{"compound": "BeAs", "space_group": "I4̄m2, No. 119", "method": "r2SCAN", "volume per atom [Å^3/atom]": 16.3}